DFT results

- Cu(111) with a quarter monolayer of Cl: r2SCAN+rVV10 (remark: the added element's arrangement is assumed) work function 5.34 eV